PtHgIn (space group P3m1), -3.6% biaxial strain in the (0001) plane by WC -> density of states within about 0.2 eV of the Fermi energy 0.415 states/eV per atom